Task: estimate the rev-vdW-DF2//r2SCAN+rVV10 result for the removal of one surface atom as Al(g) on H/Al(100) with 0.8 H atoms nm⁻² adsorbed on the originally clean surface (1.27 nm² slab cell) (remark: not checked against measurements; an upper bound).
Answer: removal energy (at the easiest site found, with any ligands taken from the surface) 3.73 eV

Task: estimate the transition-state theory on rev-vdW-DF2//r2SCAN+rVV10 result for the reaction Ge (second layer) + Si (top layer) → Ge (top layer) + Si (second layer) (direct exchange between the top two layers; the two bonded atoms swap places directly, with no adatom or vacancy to help) on Si(001)-(2×1)-Cl surface (in-plane supercell area 2.36 nm²) (remark: not checked against measurements).
Answer: log10 of the rate constant of crossing the barrier in s⁻¹ (400 °C) -10.4, log10 of the rate constant of crossing the barrier in s⁻¹ (600 °C) -4.9, log10 of the rate constant of crossing the barrier in s⁻¹ (800 °C) -1.5 and log10 of the rate constant of crossing the barrier in s⁻¹ (1000 °C) 0.9

Task: estimate the DFT-HSE06 result for a dangling bond on an Al atom bonded to three N, near Si3N4/polar-Al0.25Ga0.75N interfaces (0.7 Å into the Al0.25Ga0.75N from interface 1, the metal face, (0001), of Al0.25Ga0.75N against Si3N4, total charge 0, reaction: Al• + H2 → Al-H + H) (remark: one path at one site in one model; the H2 is bound to the site; the released atom ends up bonded, not free; not checked against measurements).
Answer: forward barrier 0.55 eV, reverse barrier 1.34 eV and reaction energy (final less initial state) -0.80 eV

Q: What does LAK give for Al_Ta in an amorphous-Al2O3 stack between TaN(001) electrodes carrying 4.8×10¹⁴ additional O per cm² (site in the electrode's interface layer (interface 1), CN(N) = 5, CN(O) = 1, 8.0×10¹³ cm⁻²) (remark: one site in one model; only its sign was checked against measurements)?
A: The shift of the electron barrier (positive if the effective work function rises) is -0.05 eV.

Q: What does DFT-HSE06 give for an O vacancy near the Si(001)/SiO2 boundary (model no. 2) (0.3 Å into the amorphous SiO2 from interface 1, total charge +1, reaction: among the atoms of Si-H-Si, a step that breaks Si-H and forms Si-Si and O-H) (remark: one path at one site in one model; not checked against measurements)?
A: The reaction energy (final less initial state) is 0.90 eV.

Q: What does rev-vdW-DF2 give for W(OH)F4 adsorbed on Si-terminated tetragonal WSi2(112) (remark: some starts fell apart, so it may be short-lived)?
A: The shortest bond from adsorbate W to surface Si is 2.54 Å, the shortest bond from adsorbate W to surface W is 2.87 Å, the shortest bond from adsorbate F to surface Si is 1.81 Å, the shortest bond from adsorbate O to surface Si is 1.75 Å, the longest W-F bond length within the adsorbate is 2.16 Å and the W-O bond length within the adsorbate is 2.20 Å.

Q: What does RPBE//rev-vdW-DF2 give for BCl3* → BCl2* + Cl* on Mo(321) precovered with 23.4 B/nm² (slab cell with a surface area of 1.11 nm²) (remark: the surface itself rearranges; the layer rearranges into a lower form than its reference; the layer has a lower arrangement that the search missed; the saddle has no imaginary mode on a rigid slab; counts from the reactant's rearranged layer)?
A: The reverse activation barrier from the separately adsorbed products is 0.57 eV.

Task: estimate the transition-state theory on rev-vdW-DF2//r2SCAN+rVV10 result for the reaction [C4H9O3P]H* + Mo(NtBu)2(NMe2)2 → [C4H9O3P]Mo(NtBu)2(NMe2)* + HNMe2 (Mo(NtBu)2(NMe2)2 = bis(tert-butylimido)bis(dimethylamido)molybdenum) at a full inhibitor layer of butylphosphonic acid (bound by BuPO3H2 + OH* → PC4H10O3* + H2O; 5.4 per nm²), less one molecule per cell, on amorphous Al2O3 with 7.2 OH per 100 Å² of surface (surface cell area 1.11 nm², p = 10 Pa) (remark: not checked against measurements; an upper limit; one patch of a glass that a learned potential made; the reference layer relaxed to a lower form; the slab has a lower form; with estimated vibrations).
Answer: log10 of the reaction probability per collision (250 °C) 0.0

Q: What does transition-state theory on HSE06-D3(BJ)//r2SCAN+rVV10 give for the reaction O-H* + Hf(MeCp)2Me(OMe) → O-Hf(MeCp)2(OMe)* + CH4 (Hf(MeCp)2Me(OMe) = methoxo(methyl)bis(methylcyclopentadienyl)hafnium) at a full inhibitor layer of aniline (bound by aniline + OH* → C6H6N* + H2O; 4.2 per nm²), less one molecule per cell, on amorphous HfO2 with 6.7 OH per 100 Å² of surface (surface cell area 1.19 nm², p = 10 Pa) (remark: not checked against measurements; a surface atom is drawn up, over an unknown barrier; an unconfirmed saddle; one patch of a glass that a learned potential made; with estimated vibrations)?
A: The log10 of the rate constant of the reaction from the adsorbed state in s⁻¹ (250 °C) is -13.6.

Q: What does HSE06-D3(BJ)//r2SCAN+rVV10 give for the reaction Zr(hfac)* + 3 F* → Zr vacancy + ZrF3(hfac)(g) at a top Zr atom (originally bonded to 6 F) on β-ZrF4(-111) surface (1.80 nm² slab cell) (remark: not checked against measurements)?
A: The desorption energy of the etch product is 2.51 eV.

Task: estimate the r2SCAN-D4/SMD//B3LYP-D4 result for the aqueous cleavage of the Si-Si bond of SiH(OH)-SiH2 in the ring SiH(OH)(SiH2)3 (a cluster model of amorphous silicon) by HF2⁻ (associative pathway, 3 additional explicit waters, etchant concentration 1 mol/L) (remark: this method missed its lab check).
Answer: Gibbs energy of the reactant complex relative to the separated reactants (25 °C) 15.7 kJ/mol, Gibbs energy of the first transition state relative to the separated reactants (Si-F forms, 25 °C) 39.7 kJ/mol, Gibbs energy of the first intermediate relative to the separated reactants (adduct, 25 °C) 17.2 kJ/mol, Gibbs energy of the second transition state relative to the separated reactants (Si-Si breaks, 25 °C) 23.9 kJ/mol, Gibbs energy of the second intermediate relative to the separated reactants (with the bond broken and a new group on the center, 25 °C) -7.9 kJ/mol and Gibbs energy of the third transition state relative to the separated reactants (2 H transfers, 25 °C) -8.8 kJ/mol

Task: estimate the LAK ΔSCF on r2SCAN geometries result for an O atom (neighbours In at 2.06 Å (which has 5 O), In at 2.06 Å (6 O), In at 2.14 Å (5 O), In at 2.64 Å (6 O)) in amorphous InGaZnO4 with a low mass density of 5.24 g cm⁻³ (non-defective cell, melt-quench realization 3) (remark: not checked against measurements; a learned potential made the glass).
Answer: core-level O 1s binding-energy shift (relative to its element's mean in the defect-free film) -0.38 eV

Task: estimate the PBE0-D3(BJ)//ωB97X-D3(BJ) result for the gas-phase dissociative electron attachment e⁻ + SiF3(NEt2) → SiF3 + NEt2⁻ (remark: not checked against measurements).
Answer: thermochemical threshold energy at 0 K 3.71 eV

Task: estimate the RPBE result for OH adsorbed on bare NiSi(010), in the setting Pnma, whose b is the shortest axis (coverage 0.89 per nm², intact) (remark: not checked against measurements; the thin slab distorts; the surface is metastable, as it has a lower form).
Answer: adsorption energy (negative if bound) -3.98 eV

Task: estimate the LAK on r2SCAN geometries result for a Ga atom (bonded to 3 O and 1 H; to 4 O without the defect; 1.74 Å from the defect) at an O vacancy holding one H (charge +1; as H on metal; the missing O was bonded to 1 In and 2 Ga; nearest metals Ga at 1.9 Å, Ga at 1.9 Å, In at 2.7 Å, Zn at 3.4 Å and In at 3.5 Å) in a-In–Ga–Zn–O with cation ratio In:Ga:Zn = 1:3:2 (remark: such values missed their lab check; a learned potential made the glass).
Answer: quadrupole coupling C_Q of ⁷¹Ga 27.2 MHz

Task: estimate the RPBE result for OH on unpassivated, bare Ti(0001) (adsorbed as the whole molecule, 0.84 per square nanometre) (remark: the slab's magnetism is unchecked; at best metastable, as a reacted form is lower in r2SCAN+rVV10).
Answer: shortest bond from adsorbate O to surface Ti 2.13 Å

Task: estimate the DFT-r2SCAN result for an O atom (bonded to 2 In and 2 Zn; 2.60 Å from the defect) at an O vacancy (charge +2; the missing O was bonded to 1 In, 1 Ga and 2 Zn; nearest metals Zn at 2.1 Å, Zn at 2.1 Å, In at 2.4 Å, Ga at 2.6 Å and In at 3.0 Å) in a-In–Ga–Zn–O with cation ratio In:Ga:Zn = 2:1:3 (remark: such values missed their lab check; a learned potential made the glass).
Answer: quadrupole coupling C_Q of ¹⁷O 1.45 MHz and field-gradient asymmetry η 0.22

Task: estimate the r2SCAN+rVV10 result for the reaction O-H* + InCp → O-In* + CpH (first ligand exchange) on bixbyite-structure In2O3(111) surface hydroxylated with 3.4 bridge-bonded OH per nm² (in-plane supercell area 1.78 nm²) (remark: not checked against measurements).
Answer: adsorption energy before reaction (negative if bound) -1.47 eV, reaction energy (from the separated reactants to the separated products) -0.12 eV, reaction energy (from the separated reactants to the adsorbed products, before desorption) -0.74 eV and desorption energy of the gaseous product 0.63 eV

Task: estimate the r2SCAN+rVV10 result for a free-standing brookite TiO2 nanosheet with (210) faces and 6 cation layers (indexed with a = 9.2 Å, b = 5.4 Å, c = 5.1 Å, no adsorbates) (remark: not checked against measurements).
Answer: surface energy (mean of both faces) 1.13 J/m2 and magnitude of the difference between its faces' vacuum levels 0.02 eV

Task: estimate the RPBE//r2SCAN+rVV10 result for the reaction Si(nBu)(OH)3 → C4H11O3Si* + H* (by O-H scission; Si(nBu)(OH)3 = butyltrihydroxysilane) on pristine Cu(111) (in-plane cell area 0.88 nm²) (remark: r2SCAN+rVV10 missed its lab check on barriers; crowded by its periodic images).
Answer: activation barrier (from the adsorbed state) 1.25 eV and transition-state energy (relative to the separated reactants) 1.78 eV

Task: estimate the DFT (LDA) result for polar orthorhombic (Pca21) ZrO2 with Si on 3.12% of the cation sites and uncompensated vacancies on 3.12% of the O sites (stress-free, one quasi-random Zr31SiO62 cell, single domain, axis 1 the long one and 3 along the polarization as counted from fluorite) (remark: not checked against measurements).
Answer: elastic constant C44 85 GPa, elastic constant C55 84 GPa and elastic constant C66 121 GPa

Q: What does r2SCAN-D4//ωB97X-D3(BJ) give for the electron-attachment-induced fragmentation of vapor-phase AsOBr3 into AsOBr2⁻ and neutral Br (remark: not checked against measurements)?
A: The thermochemical threshold energy at 0 K is -1.93 eV.

Q: What does PBEsol on rescaled r2SCAN geometries give for a phosphorus interstitial in iridium (space group Fm-3m) (PH3 and H2 partial pressures of 1 bar each, compound formation neglected) (remark: not checked against measurements; the small cell strains the interstitial, raising its energy)?
A: The log10 of the solubility in P atoms per host atom (100 °C) is -45.4, the log10 of the solubility in P atoms per host atom (400 °C) is -25.1 and the log10 of the solubility in P atoms per host atom (800 °C) is -15.5.

Q: What does HSE06 (partly with r2SCAN force constants) + T-matrix give for a tantalum dopant on a boron site in zinc-blende boron nitride (uncharged, 2 unpaired e⁻) (remark: not checked against measurements; leaves out scattering by the defect's spin or reorientation; the force constants are rough)?
A: The resonant phonon-scattering frequency is 2.5 THz.

Task: estimate the HSE06 + transition-state theory with a kT/h prefactor result for a regular Al–O bond near the amorphous Al2O3/bixbyite In2O3(001) heterojunction (0.4 Å into the amorphous Al2O3 from interface 1, total charge 0, reaction: Al-O + H2 → Al-H + H-O) (remark: one path at one site in one model; the bonds that change differ from those named; not checked against measurements).
Answer: log10 of the zero-point-corrected forward rate per second (at 125 °C) -2.2 and log10 of the zero-point-corrected forward rate per second (at 400 °C) 4.2

Q: What does LC-ωPBE-D3(BJ)/SMD//B3LYP-D4 give for the attack by water, facilitated by aqueous H2PO4⁻, that cleaves the Si–N linkage of a Si(NH2)2F-NHSiH3 cluster representing silicon nitride (3 additional explicit water molecules, 1 M etchant, associative pathway, not the lowest path found) (remark: this method missed its lab check; ωB97M-V's Si-N barriers are far below those from measured etch rates)?
A: The Gibbs energy barrier at 25 °C (largest rise from the reactants or any minimum reached first) is 45.6 kJ/mol.

Q: What does transition-state theory on r2SCAN+rVV10 (no better than guessing on published processes) give for the initial uptake of tetrakis(dimethylamido)hafnium after the inhibitor butanethiol (100 Pa; a layer with a one-molecule gap in each cell wherever it stays) on Si0.5Ge0.5(100)-(2×1), with one H on each dimer atom versus amorphous HfO2 with 6.7 OH per nm² (precursor at 10 Pa) (remark: this method missed its lab check on sticking probabilities; first steps on ideal surfaces, not a film's selectivity; one patch of a glass that a learned potential made; this approach missed its lab check on selectivity; uptake on H-terminated SiGe may be too low; uptake on HfO2 is rough)?
A: The log10 of the uptake rate on H-terminated SiGe over that on HfO2 (150 °C) is -2.8 and the log10 of the uptake rate on H-terminated SiGe over that on HfO2 (250 °C) is -3.3.

Q: What does r2SCAN + Boltzmann transport with a constant relaxation time give for thallium monosulfide (space group R-3m) (relaxed using the r2SCAN functional) (remark: this method missed its lab check on Hall coefficients for a constant mean free path; without dispersion, so weakly bound layers or chains may lie too far apart; its Fermi surface is small, so slight doping could change this greatly; it has a gap, or nearly one, in some functional, so may be no metal; so anisotropic that a polycrystal's value can lie far from the mean)?
A: The ordinary weak-field Hall coefficient at 295 K (negative if electron-like) (field along a) is -423 ×10⁻¹⁰ m³/C, the ordinary weak-field Hall coefficient at 295 K (negative if electron-like) (field along c) is -605 ×10⁻¹⁰ m³/C and the ordinary weak-field Hall coefficient at 295 K (negative if electron-like) (averaged over directions) is -484 ×10⁻¹⁰ m³/C.

Q: What does DFT-r2SCAN give for an In atom (bonded to 5 O; 3.20 Å from the defect) at an O vacancy holding one H (charge -1; as H on metal; the missing O was bonded to 2 In and 1 Zn; nearest metals In at 1.6 Å, In at 1.8 Å, Zn at 2.3 Å, In at 3.2 Å and In at 3.3 Å) in amorphous In-Zn mixed oxide with a molar In-to-Zn ratio of 1:1 (remark: not checked against measurements; a learned potential made the glass; the structure isn't a minimum in HSE06; it may ionize in a larger cell; metals trap two of the electrons, and in HSE06 such forms are almost never as stable as charge +1; without the cell's charged background, about 0.2 eV higher per unit of positive charge; with the core hole its sign may differ)?
A: The initial-state In 1s binding-energy shift (relative to its element's mean in the defect-free film) is 0.02 eV and the initial-state In 1s binding-energy shift (relative to the same atom without the defect) is -0.27 eV.

Task: estimate the DFT-r2SCAN result for a silicon dopant on a tin site in rutile tin dioxide (charge-neutral).
Answer: distance from Si to O (the 4 nearest O) 1.84 Å, stretching force constant between Si and O (the 4 nearest O) 2.1 eV/Å², distance from Si to O (the 5th to 6th nearest O) 1.89 Å and stretching force constant between Si and O (the 5th to 6th nearest O) -0.5 eV/Å²

Task: estimate the DD-r2SCAN result for F on O's site next to Si on Zr's site in monoclinic ZrO2 (space group P21/c) (in its lowest form at each charge) (remark: not checked against measurements).
Answer: lowest principal value of the elastic dipole (positive if it expands the crystal) (charge -1, Fermi level at the valence band top) 5.0 eV, middle principal value of the elastic dipole (positive if it expands the crystal) (charge -1, Fermi level at the valence band top) 9.8 eV and highest principal value of the elastic dipole (positive if it expands the crystal) (charge -1, Fermi level at the valence band top) 14.7 eV

Task: estimate the r2SCAN+rVV10//rev-vdW-DF2 result for the dissociation step c-CH(SiH3)CHCHCHCH(ad) → c-C5H5(ad) + SiH3(ad) on the Si-terminated (011) facet of PtSi (axis convention b < a < c) (remark: the same calculation in rev-vdW-DF2 missed its lab check).
Answer: activation barrier from the adsorbed reactant 1.70 eV and energy of the transition state relative to the gas-phase reactant -0.68 eV